Simulation summary

According to RPA@r2SCAN, ZrMoVN$_{3}$ [Imm2] (remark: doubtful: it includes the strain energy of another functional's geometry) has a formation energy of -0.74 eV per atom.